Calculated properties

C49 ZrSi2 by TPSS (remark: doubtful: the k-mesh, or the interpolation on it, may be too coarse) → mean density of states in a window of roughly ±0.2 eV centred on EF 0.239 states/eV per atom